1. NiPtS2 (space group Pmna): r2SCAN+rVV10 density 7.80 g/cm³, energy above competing phases 36 meV/atom, cohesive energy 4.77 eV/atom
2. monoclinic Cs₈KYZr₃Sb₄As₄ (space group C2): r²SCAN density 4.07 g/cm³, energy above competing phases 115 meV/atom, cohesive energy 3.13 eV/atom
3. Fe5Co4Al (space group R-3m): r²SCAN density 7.91 g/cm³, energy above competing phases 9 meV/atom, cohesive energy 4.82 eV/atom, states at Fermi level 0.41 per eV per atom
4. tetragonal InS (space group I4/mmm): r2SCAN+rVV10 density 5.54 g/cm³, cohesive energy 3.53 eV/atom; vs lab value: InS (Pnnm): density = 5.18 g/cm³
5. rhombohedral BiAuTe₂ (space group R3m): PBEsol density 8.50 g/cm³, energy above competing phases 97 meV/atom, states at Fermi level 0.05 per eV per atom
6. rutile NbO₂ (space group P4₂/mnm): r²SCAN density 5.87 g/cm³, energy above competing phases 51 meV/atom, cohesive energy 6.78 eV/atom, states at Fermi level 0.48 per eV per atom; vs lab value: density = 5.9 g/cm³ (rutile type); NbO2 (tetragonal, I41/a): cohesive energy = 6.9272 eV per atom (0 K)
7. cubic Lu₄GeAs₃ (space group Pm3̄m): r²SCAN density 9.02 g/cm³, energy above competing phases 58 meV/atom, cohesive energy 5.16 eV/atom, states at Fermi level 0.25 per eV per atom
8. tetragonal PbMg₄GeV₂O₁₂ (space group I4̄2d): r²SCAN density 4.71 g/cm³, energy above competing phases 58 meV/atom, cohesive energy 5.38 eV/atom